Calculated properties

[DFT-PBEsol] perovskite-type CaTiO₃ with 1 Zn on the Ti sublattice and 1 vacancy on the O sublattice per 8 formula units, 0 K clamped monodomain response, lowest-energy atomic arrangement found, zero-stress geometry in P1, axes apc ≤ bpc ≤ cpc (remark: the same calculation in r2SCAN+rVV10 missed its lab check; the cell is polar, so this may be a frozen ferroelectric's response; r2SCAN+rVV10 overestimates undoped CaTiO3's permittivity): mean static permittivity = 146, static permittivity along a = 117, static permittivity along b = 179, static permittivity along c = 141
[DFT (LDA)] Zn- and W-codoped o-ZrO₂ (Pca2₁), Zn at 6.25% and W at 6.25% of the cation sublattice, fully relaxed Zr₂₈Zn₂W₂O₆₄ supercell, one special quasi-random structure: mean static permittivity (at fixed strain) = 26.0, static permittivity along the long axis a (at fixed strain) = 22.1, static permittivity along b (at fixed strain) = 28.4, static permittivity along the polar axis c (at fixed strain) = 27.4
[DFT (LDA)] perovskite BaZrO3 with 1 Bi for Ba and 1 Na for Ba in 8 formula units, lowest arrangement found, stress-free, space group Pm, pseudocubic axes a ≤ b ≤ c, single domain at 0 K and fixed strain (remark: the same calculation in r2SCAN+rVV10 missed its lab check; the cell is polar, so this may be a frozen ferroelectric's response): mean static permittivity = 44.6, static permittivity along a = 40.5, static permittivity along b = 47.9, static permittivity along c = 45.3
[DFT-PBEsol] anatase-structured TiO₂–GeO₂ ordered as a (001) superlattice, 5:1 layering, zero stress, I4̄m2, ideal-anatase axes labelled a ≤ b, monodomain at 0 K, strain held fixed (remark: the same calculation in r2SCAN+rVV10 missed its lab check): mean static permittivity = 35.7, static permittivity normal to the layers = 20.8, static permittivity along a = 43.2, static permittivity along b = 43.2, static permittivity along c = 20.8
[DFT-PBEsol] perovskite-phase NaTaO₃, (111) film at 0% biaxial strain, space group Pnma, pseudocubic axes a ≤ b ≤ c, single domain at 0 K and fixed strain (remark: the same calculation in r2SCAN+rVV10 missed its lab check; functionals give different space groups; the soft mode is very sensitive to the pseudopotentials): mean static permittivity = 164, static permittivity normal to the film = 150, static permittivity along a = 157, static permittivity along b = 157, static permittivity along c = 179
[r2SCAN+rVV10 with PBEsol's Born charges and ε∞] anatase TiO2 with 2 Ga for Ti and 1 O vacancy in 24 formula units, lowest arrangement found, stress-free, space group Pm, the ideal anatase cell's axes a ≤ b, single domain at 0 K and fixed strain (remark: this method missed its lab check): mean static permittivity = 40.2, static permittivity along a = 43.8, static permittivity along b = 52.1, static permittivity along c = 24.7
[DFT-PBEsol] Mg- and Mo-codoped o-HfO₂ (Pca2₁), Mg at 6.25% and Mo at 6.25% of the cation sublattice, fully relaxed Hf₂₈Mg₂Mo₂O₆₄ supercell, one special quasi-random structure: mean static permittivity (at fixed strain) = 24.3, static permittivity along the long axis a (at fixed strain) = 21.3, static permittivity along b (at fixed strain) = 26.5, static permittivity along the polar axis c (at fixed strain) = 25.0